Computed values

With DFT (LDA), we obtain for Sn4PtS9Se (Cm) a calculated band gap of 1.2 eV.

Calculations on Mg6Pd2AlGa (Pmm2) with hybrid DFT (HSE06) yield a calculated band gap of 0.0 eV.

Calculations on a (10-10)-oriented Ag1 Al3 Cu1 surface (P-3m1, trigonal) (film 11.0 angstroms in thickness) with r2SCAN+SOC yield a calculated band gap of 0.0 eV.

With hybrid DFT (HSE06), we obtain for Cd5 S4 Te2 Zn1 (Pmm2, orthorhombic) a calculated band gap of 1.4 eV.

With HSEsol, we obtain for F2 O3 Sr4 (C2/m, monoclinic) a calculated band gap of 4.7 eV.

Calculations on a (100)-oriented Ge2 Pd2 Y1 surface (I4/mmm, tetragonal) (film 4.2 angstroms in thickness) with hybrid DFT (HSE06) yield a calculated band gap of 0.0 eV.

Calculations on As2 Ba3 Be3 H3 P1 (R3, rhombohedral) with hybrid DFT (HSE06) yield a calculated band gap of 2.1 eV.

Calculations on Zr2TaSi2 (P4/mbm) with hybrid DFT (HSE06) yield a calculated band gap of 0.0 eV.